Within ωB97X-D3(BJ), gaseous GeH2(tBu)⁺ (singlet, cation of: (tert-butyl)dihydridogermanium) is found to have a zero-point energy of 3.722 eV.

The Al self-interstitial (Al_i) in cubic Al3Lu [Pm-3m, cubic] (most favourable hollow-site position identified, excluding dumbbell configurations) was studied in r2SCAN meta-GGA, where its ΔV_rel, 108-site supercell equals 24.3 Å³.

Within r2SCAN meta-GGA, an In atom (bonded to 5 O; 2.75 Å from the defect) at an O vacancy holding one H (charge +1; as H on metal; the missing O was bonded to 2 In and 2 Ga; nearest metals Ga at 1.9 Å, In at 2.2 Å, Ga at 2.6 Å, In at 2.8 Å and In at 3.5 Å) in amorphous InGaZnO4 generated with a cooling rate of 270 K/ps (remark: such values missed their lab check, which had only other elements; a learned potential made the glass) is found to have a C_Q(¹¹⁵In) of 243 MHz and a η (EFG) of 0.73.

monoclinic β-Ga2O3 (C2/m) with 4.17% of the Ga atoms replaced by La (1.6×10²¹ cm⁻³) (periodic array of neutral dopants, site beside 6 O, at the undoped r2SCAN lattice, site symmetry m) was studied in r2SCAN meta-GGA (remark: not checked against measurements), where its lattice strain along a if the cell were freed equals 0.928 %, its lattice strain along b if the cell were freed equals 1.382 %, its lattice strain normal to a and b if the cell were freed equals 0.638 %, its relative change in lattice parameter per unit dopant concentration equals 6.20 Å³ and its theoretical strain-only band gap change ΔE_g on doping equals -0.234 eV.

H migration by the interstitial mechanism in IrSi [Pnma] (at the highest saddle for diffusion along [010], H next to 2 Ir and 1 Si) was studied in r2SCAN meta-GGA (remark: rough, from a coarse k-mesh), where its relaxation volume ΔV_rel equals 4.0 Å³.

Within harmonic transition-state theory on optB88-vdW//rev-vdW-DF2, the reaction AlH(hfac)* → AlH* + hfac* on Ir(111) (hfac: hexafluoroacetylacetonate) (remark: the same calculation in rev-vdW-DF2 missed its lab check on barriers) is found to have a log10 of the site-normalized backward rate constant in s⁻¹ at unit coverages, 300 °C of 11.1.

Co2Si-type Pd2Sn (r2SCAN-optimized geometry with lattice parameters b < a < c) was studied in PBEsol + Boltzmann transport with a constant mean free path (remark: the same calculation in r2SCAN missed its lab check), where its apparent Hall density at T = 295 K based on the magnitude of the average R_H equals 6.02 ×10²² cm⁻³ and its Hall mobility per nm of mean free path at 295 K equals 0.725 cm²/(V s).

Within r2SCAN with HSE06 band edges, a Ta-on-B substitution (Ta_B) in monoclinic Al7BN8 [Cm, monoclinic] (ordered structure, atoms exchanged with the bulk elements) (remark: not converged with the cell's size; not checked against measurements) is found to have a formation energy for E_F in the middle of the band gap of -0.54 eV and a most stable charge state with the Fermi level at midgap of 2 e.

gaseous Co(C2H4)⁺ (cation of: (ethylene)cobalt) was studied in ωB97M-V//ωB97X-D3(BJ), where its spin degeneracy of the electronic ground state equals 3.

Within r2SCAN meta-GGA, NiSi(010) (MnP structure type) with a single F atom adsorbed per surface supercell (114 Å² surface supercell) (remark: not checked against measurements) is found to have a share of surface-reflected electrons that conserve k∥ of 0.79 and a R_inter (fraction of electrons reflected into another band) of 0.32.

Within r2SCAN meta-GGA, the P63mc phase of ZnO incorporating 1.2×10²¹ I atoms per cm³ in place of 2.78% of its O atoms (periodic neutral impurities, r2SCAN lattice of the undoped host, spin-orbit coupling neglected) (remark: not checked against measurements) is found to have an Ω_cell × rms electron–dopant matrix element M_kk′ for k and k′ 0.60 Å⁻¹ apart at 1.05 eV from the band edge of 77 eV Å³.

Within scalar-relativistic Hartree-Fock, an isolated Pd⁰–Lu⁰ atom pair (lowest-energy state found, classical scattering from the repulsive branch, as a function of c.m. collision energy) (remark: not checked against measurements) is found to have a momentum-transfer cross section at 100 eV of 4.83 Å², a momentum-transfer cross section at 300 eV of 3.21 Å², a momentum-transfer cross section at 1000 eV of 1.91 Å² and a momentum-transfer cross section at 3000 eV of 1.08 Å².

the initial complex formed between Al(CH3)2Cl and CH3OH in the gas phase before protolytic cleavage to Al(CH3O)(CH3)Cl and CH4 (spin singlet) was studied in ωB97M-V//ωB97X-D3(BJ) (remark: not checked against measurements), where its H_rel (298 K, separated reactants as zero) equals -95.9 kJ mol⁻¹.

Cu at an interstitial site (Cu_i) in zinc-blende gallium phosphide (defects of charge +1 at 1 × 10²⁰ cm⁻³, no scattering by free electrons or holes) was studied in PBEsol (partly with r2SCAN force constants) + T-matrix and Boltzmann transport (remark: the same calculation in r2SCAN missed its lab check on dopants that give free carriers; the defect's scattering is probably a little low; may not be converged in the phonon mesh), where its κ_ph at 300 K for a 20 nm phonon-boundary scattering length equals 6.06 W/(m K), its κ_ph at 300 K for a 100 nm phonon-boundary scattering length equals 12.0 W/(m K) and its κ_ph at 300 K for a 1000 nm phonon-boundary scattering length equals 20.4 W/(m K).

Within rev-vdW-DF2, Al–F bond scission of AlF* to Al* + F* over Mo(111) is found to have a length of the breaking Al-F bond in the transition state of 2.59 Å, a rigid-slab imaginary frequency at the first-order saddle point, given as a positive number of 118 1/cm, a net Bader charge on the adsorbate in the activated complex of -0.15 e and a zero-point energy correction to the forward activation energy of -0.01 eV.

InP (F-43m) with Mg on 3.12% of the In sites (6.1×10²⁰ cm⁻³) (periodic array of neutral dopants, at the undoped r2SCAN+rVV10 lattice, no spin-orbit coupling) was studied in LAK on r2SCAN geometries (remark: the same calculation in HSE06 missed its lab check), where its optical band gap widening equals 0.351 eV, its m*_opt (holes) equals 0.570 m0 and its Drude plasma frequency equals 1.22 eV.

An O atom (bonded to 2 In, 1 Ga and 1 Zn; 3.76 Å from the defect) at an O vacancy (charge 0; the missing O was bonded to 2 In and 2 Ga; nearest metals In at 2.1 Å, In at 2.1 Å, Ga at 2.1 Å, Ga at 2.4 Å and In at 3.5 Å) in amorphous In-Ga-Zn oxide (In:Ga:Zn = 3:2:1) was studied in LAK on r2SCAN geometries (remark: such values missed their lab check; a learned potential made the glass), where its electric quadrupole coupling constant C_Q of the O-17 nucleus equals 1.99 MHz.

Within B2GP-PLYP-D3(BJ)//ωB97X-D3(BJ), gaseous ZrCpCl (name: chloro(cyclopentadienyl)zirconium) (remark: not checked against measurements; a ground state's spin is unsure) is found to have an EA (adiabatic) of 0.71 eV and a VDE of the anion of 0.75 eV.

Within rev-vdW-DF2, the transition state for diffusion of N into the Al-terminated θ-CuAl2(001) surface (the most weakly bound atom of an adsorbed layer of 9.6 N atoms/nm² (7 per cell), with the others left on the surface, between its most stable site up to 2.15 Å deep and that 2.15 to 4.3 Å deep) (remark: the layer reconstructs the surface, and other reconstructions may be lower; a whole plane shifted sideways, so it may depend on the slab's size; the saddle leads to a state with another adatom moved) is found to have a maximum host displacement Δr_max due to all N atoms in the cell of 1.41 Å and an E_strain of the host lattice (whole cell, due to all N atoms) of 3.84 eV.

Within RPBE//rev-vdW-DF2, the loss of one O atom from adsorbed HCHO to the Pt(111) surface, leaving CH2* and O* (remark: the reactant is unbound in this method, so this means little) is found to have an activation barrier relative to the adsorbed reactant of 1.53 eV.

Within optB86b-vdW on r2SCAN geometries, Ni diffusing by the vacancy mechanism in hexagonal zirconium diboride [P6/mmm, hexagonal] (occupying the Zr lattice site, associated with a missing Zr atom) (remark: not checked against measurements; may not be converged with the cell's size) is found to have a binding energy of the solute–vacancy pair (positive values mean binding) of -0.09 eV.

Hf0.5Zr0.5O2:Ge (Pca2₁, Ge on 6.25% of cation sites) ((001) film, 0% epitaxial strain, one Hf15Zr15Ge2O64 SQS supercell) was studied in DFT-LDA (remark: not checked against measurements), where its lattice parameter a equals 5.214 Å, its lattice constant b equals 4.977 Å and its c equals 5.003 Å.

Within r2SCAN+rVV10, acetone adsorbed on α-cristobalite SiO2(101) with 2.4 OSiMe3 and 2.4 OH per nm² (molecularly adsorbed at 0.61 per nm²) (remark: distant slab atoms move, so it may depend on the cell's size; one of several forms of this termination; at best metastable, as a reacted form is lower in r2SCAN+rVV10) is found to have an adsorbate net charge from Bader analysis of 0.02 e and a vacuum-level change caused by the adsorbate of -0.35 eV.

SnCl4 adsorbed on H-terminated Si(100)-(2×1) with one H per dimer atom (coverage 0.85 per nm², reacted: split into SnCl3 (on Si) and Cl (on Si), 1 Sn-Cl bond opened) was studied in r2SCAN+rVV10 (remark: not checked against measurements; other products may be lower), where its energy change on reactive adsorption of the gas-phase molecule (negative if exothermic) equals -1.14 eV.

the surface reaction cyclo[CH2CH2CH2CHCH](ads) → cyclo[CH2CH2CHCHCH](ads) + H(ads) on ScSi(010) with Sc/Si termination (cell with c < a < b) was studied in harmonic transition-state theory on r2SCAN+rVV10//rev-vdW-DF2 (remark: the same calculation in rev-vdW-DF2 missed its lab check on barriers; the program warned about an electronic state), where its log10 of the rate constant of the forward reaction in s⁻¹ at 200 °C equals 6.2, its log10 of the rate constant of the forward reaction in s⁻¹ at 300 °C equals 7.4, its log10 of the rate constant of the forward reaction in s⁻¹ at 400 °C equals 8.2, its log10 of the site-normalized backward rate constant in s⁻¹ at unit coverages, 300 °C equals 3.6 and its log₁₀ of the surface reaction probability per collision from the gas phase at 300 °C equals -1.6.

An As-on-Si substitution (As_Si) in β-silicon nitride [P6_3/m, hexagonal] (1E20 defects/cm3 of charge -1, As shifted off its lattice site (interstitial-like, adjacent vacancy), no phonon scattering by carriers, direction-averaged) was studied in HSE06 (partly with r2SCAN force constants) + T-matrix and Boltzmann transport (remark: the same calculation in r2SCAN missed its lab check on dopants that give free carriers; the defect's scattering is probably a little low; may not be converged in the phonon mesh; this method makes the pure crystal's conductivity far too high), where its lattice contribution to the thermal conductivity at 200 K equals 117 W/(m K), its lattice contribution to the thermal conductivity at 400 K equals 65.0 W/(m K) and its lattice contribution to the thermal conductivity at 600 K equals 47.1 W/(m K).

the gas-phase dissociative electron attachment e⁻ + GeMeF3 → GeMeF2 + F⁻ was studied in ωB97M-V//ωB97X-D3(BJ) (remark: not checked against measurements), where its thermochemical threshold at 0 K equals 2.14 eV.

Cl at an interstitial site (Cl_i) in cubic tantalum carbide [Fm-3m, cubic] (most stable site, Cl takes a site of C and pushes that atom out, Cl next to 6 C and 6 Ta, host C displaced off the lattice sites, Cl taken from Cl2 gas) was studied in RPBE on rescaled r2SCAN geometries (remark: not checked against measurements; the small cell strains the interstitial, raising its energy), where its energy of solution ΔE_sol (ZPE not included) equals 8.46 eV and its ZPE-corrected solution energy (ZPE from r2SCAN) equals 8.50 eV.

polar o-ZrO2 with 6.25% of the cations replaced by Ga and 1.56% of the O sites left vacant as compensation ((001) film, +3% epitaxial strain, one Zr30Ga2O63 SQS supercell) was studied in r2SCAN+rVV10 (remark: the polar phase is strongly distorted), where its crystal volume per cation-sublattice site equals 35.21 Å³, its average anion off-centering along the polar direction, relative to the fluorite sites equals 0.198 Å and its σ_∥ (mean in-plane stress, tensile positive) equals 9.9 GPa.

A Ga atom (neighbours O at 1.86, 1.86, 1.96, 2.01 and 2.02 Å; nearest metal Ga at 2.81 Å; 2.97 Å from the defect) at interstitial H (charge +1; as a hydroxyl; nearest metals Ga at 2.4 Å, Ga at 2.5 Å, In at 2.7 Å, Ga at 2.8 Å and Ga at 3.0 Å) in amorphous In-Ga oxide (In:Ga = 1:5) was studied in HSE06 on r2SCAN geometries (remark: such values missed their lab check; a learned potential made the glass), where its nuclear quadrupole coupling constant C_Q of ⁷¹Ga equals -16.8 MHz and its η (EFG) equals 0.87.

gaseous TeH(tBu) was studied in PBE0-D3(BJ), where its Te-H bond length (central atom to ligand) equals 1.660 Å, its Te-C bond length (central atom to ligand) equals 2.189 Å, its central Te atomic charge from intrinsic atomic orbitals equals 0.09 e and its Bader partial charge on the Te centre equals 0.35 e.

Within HSE06 on r2SCAN+rVV10 geometries, a free-standing HfO2 slab (parent phase: monoclinic P21/c, orientation: (100), cation layers: 6) (1 O adsorbed as peroxide per 27 Å² cell on each surface) (remark: not checked against measurements) is found to have a surface formation energy (mean of both faces, relative to the crystal and free O2 at 0 K) of 2.20 J/m2, a relative energy ΔE taking the bulk m-phase (P21/c) and isolated O2 at 0 K as zero of 622.9 meV per cation, an E_ads per O bound as peroxide (vs. bare film + O2, negative if favorable) of 0.644 eV, an abs. face-to-face vacuum-level offset of 0.96 eV and an ionization potential change ΔI compared with the bare slab (bulk valence band top to vacuum level, both faces averaged) of 0.71 eV.